Formula & Space group & Case & Theory & Remark & Result \\
\hline
GaO & Imm2 & (010) surface plane, terminated by half a plane of O over Ga, from the bulk band edges & DFT (r2SCAN) & - & ionisation energy 7.1 eV \\
orthorhombic ZnGeN2 & - & self-localized electron & DFT (r2SCAN) & no self-trapped carrier was found & E_ST 0.00 eV \\